We ran r2SCAN+rVV10 on Pt2IrO6 in P-31m, no. 162 and found that its net spin moment is 0.00 μB per atom.

When YPt5Al2 in I4/mmm, no. 139 is calculated with r²SCAN, the net spin moment is 0.00 μB per atom.

We ran r²SCAN on LaMnNi2 in R-3m, no. 166 and found that its net spin moment is 0.00 μB per atom.

We ran r2SCAN+U on cobalt dioxide in Pa-3, no. 205 (remark: the magnetic order is undecided) and found that its net spin moment is 0.00 μB per atom.

When WSb2Se5 in P1 is calculated with r2SCAN+rVV10, the net spin moment is 0.00 μB per atom.

We ran r²SCAN on Mg2NbN3 in P42/mmc (remark: the magnetic order is undecided) and found that its net spin moment is 0.09 μB per atom.

We ran r²SCAN on TcFe2B in I-4, no. 82 and found that its net spin moment is 1.27 μB per atom.

When LiSr2IO6 in I4/m, no. 87 is calculated with r²SCAN, the net spin moment is 0.00 μB per atom.

We ran r²SCAN on Ag3ScGeO5 in R-3m, no. 166 and found that its net spin moment is 0.00 μB per atom.

When YCo10Al2 in Immm, no. 71 is calculated with r²SCAN, the net spin moment is 1.27 μB per atom.

We ran r²SCAN on Ti5WB9 in Cmcm, no. 63 and found that its net spin moment is 0.00 μB per atom.

We ran r²SCAN on Mn2Al5 in P4/mbm and found that its net spin moment is 0.68 μB per atom.

We ran r²SCAN on YInW2N6 in I-4m2, no. 119 and found that its net spin moment is 0.00 μB per atom.

We ran r2SCAN+U on titanium(III) oxide in Immm, no. 71 and found that its net spin moment is 0.00 μB per atom.

We ran r2SCAN+U on gammas-lithium iron silicate and found that its net spin moment is 0.00 μB per atom.

We ran r2SCAN+rVV10 on SnMo2Se5 in P6_3mc, no. 186 and found that its net spin moment is 0.00 μB per atom.

We ran r2SCAN+rVV10 on YWSbO7 in P-1 and found that its net spin moment is 0.00 μB per atom.

We ran r2SCAN+rVV10 on CuNiFeS4 in C2/m and found that its net spin moment is 0.01 μB per atom.

When ScBeCH in P6_3mc, no. 186 is calculated with r²SCAN, the net spin moment is 0.00 μB per atom.

We ran HSE on α-sodium thioantimonate and found that its net spin moment is 0.00 μB per atom.

When Hf3MoN6 in R3, no. 146 is calculated with r²SCAN, the net spin moment is 0.00 μB per atom.

When BaRh2Ge2As4 in P21/c is calculated with r²SCAN, the net spin moment is 0.00 μB per atom.

When Y2Zn2TaN5 in C2/m is calculated with r²SCAN, the net spin moment is 0.00 μB per atom.

When Cu2ZnO4 in P2/c is calculated with r²SCAN, the net spin moment is 0.00 μB per atom.